Calculated properties

## ordered Hf0.5Zr0.5O2 (No. 7), strontium atom occupying a hafnium lattice site, ordered arrangement of the alloy atoms
DFT-HSE06 results
metastable transition level above valence band (0/-1): 1.37 eV
metastable transition level below conduction band (0/-1): 4.22 eV
metastable transition level above valence band (-1/-2): 1.01 eV
metastable transition level below conduction band (-1/-2): 4.57 eV

## wurtzite aluminum nitride, lithium atom occupying an aluminum lattice site
DFT-HSE06 results
remark: another spin is within 0.1 eV
net spin moment (charge +1): 3 μB

## ordered Mg0.5Cd0.5Se (No. 115), lithium atom occupying a cadmium lattice site
r2SCAN+rVV10 with HSE06 band edges results
remark: further charges may be stable
unpaired electrons (charge 0): 1
unpaired electrons (charge -1): 0.00

## KTaP2O6(P2O7) (No. 19), nitrogen atom occupying an oxygen lattice site, lattice site 4a (0.01 0.27 0.51), growth environment most favourable for its incorporation
r2SCAN with HSE06 band edges results
formation energy with Fermi level in mid gap: 1.71 eV

## Sr2RuO5 (Pnma), (100) surface, ending in 2 O over Sr (out of SrRu), O, Ru (out of SrRu) and SrO
DFT-r2SCAN results
surface energy: 0.66 J/m2

## BaLa5Te8 (No. 82), (110) face, terminated by Te over La
r2SCAN+rVV10 results
work function: 3.49 eV

## V3O5F (No. 31), (001) face, terminated by O over V
DFT-r2SCAN results
work function: 5.86 eV

## Sr2ZrIrO6 (No. 87), neutral oxygen vacancy, 8h site at (0.21, 0.3, 0), O-rich conditions
DFT-r2SCAN results
unrelaxed formation energy: 5.01 eV
change of net moment: 0.0 μB

## ordered LiTa0.25Nb0.75O3 (No. 146), tungsten atom occupying a tantalum lattice site
DFT-HSE06 results
remark: further charges may be stable
transition level above valence band (+1/0): 4.16 eV
transition level below conduction band (+1/0): 0.95 eV
transition level above valence band (0/-1): 4.29 eV
transition level below conduction band (0/-1): 0.82 eV

## CaMgP2O7 (calcium magnesium pyrophosphate) (No. 2), magnesium on the calcium site
r2SCAN with HSE06 band edges results
emission width at 300 K (electron capture at charge +1): 0.89 eV

## GaAlF6 (R-3), Al on Ga's site, in the growth that favours it most
r2SCAN with HSE06 band edges results
remark: Its formation energy is below zero at every Fermi level, so either the crystal takes up this defect in bulk, or a competing phase that would limit it isn't listed
formation energy with Fermi level in mid gap: -0.12 eV

## ThPS (No. 129), (101) face, terminated by S over P
DFT-r2SCAN results
surface energy: 0.89 J/m2

## tetragonal barium yttrium tantalate, interstitial hydrogen
DFT-HSE06 results
transition level above valence band (+1/-1): 4.08 eV
transition level below conduction band (+1/-1): 0.98 eV

## LiTbSe2 (No. 166), (0001) face, terminated by a half layer of Li over Se
DFT-r2SCAN results
remark: 4f levels left out
tensile surface stress averaged over directions: -0.4 N/m

## Ba2CaAl2As4 (No. 12), calcium vacancy, at the defect's most favorable μ limit
r2SCAN+rVV10 with HSE06 band edges results
remark: further charges may be stable
formation energy with Fermi level in mid gap: 2.13 eV

## tetragonal tin monoxide, interstitial chromium diffusion, neutral charge state, unpaired electrons: 2
DFT-r2SCAN results
remark: At the lowest form or the saddle a carrier is only weakly bound, and spreads over much of the supercell; If the spin changes on the way, to 4 unpaired electrons, the barrier in r2SCAN in the smaller cell could be as low as 1.52 eV
migration barrier (within the (0 0 1) plane): 2.12 eV
upper bound on the migration barrier (in all three dimensions): 2.44 eV